According to hybrid DFT (HSE06), KAtCl4 (I4/mcm) has a calculated band gap of 3.3 eV.

At the DFT (r2SCAN) level, In2Ir2CoFeHf2 (#115) shows an energy above hull of 105 meV/atom, a cohesive energy of 5.64 eV/atom and a density of 13.72 g/cm³.

According to DFT (r2SCAN), CuAu4 (C2/m) has a plasma frequency of 7.97 eV, a rms Fermi velocity of 12.2 ×10⁵ m/s, a resistivity times mean free path of 9.78 ×10⁻¹⁶ Ω m², a lowest plasma frequency of 7.62 eV, a highest plasma frequency of 8.28 eV and a resistivity times mean free path along best axis of 9.33 ×10⁻¹⁶ Ω m².

According to DFT (r2SCAN), CdPdPt2O6 (cadmium palladium platinum oxide) (#65) has an electron mass (along c) of 2.4 m_e, an electron mass (along b) of 3.6 m_e and an electron mass (along a) of 5.8 m_e.

According to DFT (r2SCAN), CrFeZn2 intermetallic (#99) has a mean Bader basin volume (Cr) of 12.7 Å³, a mean Bader basin volume (Fe) of 13.3 Å³ and a mean Bader basin volume (Zn) of 13.7 Å³.

At the DFT (r2SCAN) level, Na2LuWO8P (#73) shows a cohesive energy with spin-orbit coupling of 5.82 eV/atom.

According to DFT (r2SCAN), ZrSnS2 (zirconium tin sulfide) (#166) has a mean Bader charge (Zr) of 2.01 e, a mean Bader charge (Sn) of 0.40 e and a mean Bader charge (S) of -1.20 e.

According to DFT (r2SCAN), Ag2Zn3Al7 intermetallic (#10) has a calculated band gap of 0.0 eV.

At the DFT (r2SCAN) level, Ta2NbW intermetallic (#123) shows a resistivity times mean free path along worst axis of 5.93 ×10⁻¹⁶ Ω m².

According to DFT (r2SCAN), ScRuH3 (scandium ruthenium hydride) (#36) has an energy of formation of -0.5 eV/atom.

According to DFT (r2SCAN), Rb2NpTa3O12 (rubidium neptunium tantalum oxide) (#166) has a volume of 16 Å³/atom.

At the r²SCAN shifted to the HSE06 gap level, ZnV2S4 (zinc vanadium sulfide) (#46) shows a refractive index at 589 nm (along a) of 2.67, a refractive index at 589 nm (along b) of 3.58 and a refractive index at 589 nm (along c) of 2.61.

According to r²SCAN+rVV10 shifted to the HSE06 gap, In4CdP4Se (#160) has a calculated onset above band gap of 0.10 eV, an onset of direct absorption at 10 per μm of 2.62 eV, a direct absorption at 589 nm of 5.2 per μm and an efficiency of an ideal solar cell 0.5 μm thick by direct absorption of 29.7 %.

At the DFT (r2SCAN) level, Ti2FeCoSb2 (titanium iron cobalt antimonide) (#160) shows an energy of formation of -0.5 eV/atom.

At the DFT (r2SCAN) level, Sc6Zn23Ge (Fm-3m) shows a colour CIELAB (L*) of 79, a colour CIELAB (a*) of 6, a colour CIELAB (b*) of 2 and a colour CIELAB (C*) of 6.

According to DFT (r2SCAN), CoNi2Ir3 intermetallic (#12) has an electrons per atom (filled shells, Co 3d) of 7.6, a band centre from the Fermi level (filled shells, Co 3d) of -2.86 eV, an electrons per atom (filled shells, Ni 3d) of 8.7, a band centre from the Fermi level (filled shells, Ni 3d) of -2.16 eV, an electrons per atom (filled shells, Ir 5d) of 7.9 and a band centre from the Fermi level (filled shells, Ir 5d) of -3.69 eV.